DFT results

Crystal; Symmetry; Case; Theory; Remark; Largest single-site spin moment (m_max) [μB]
cobalt oxide CoO; P63mc; (11-20) slab, 8.6 Å thick layer; HSEsol; not the ground state; 2.455
gadolinium scandium oxide GdScO3; P21/m; (010) slab, 7.7 Å thick layer; DFT-r2SCAN; -; 6.910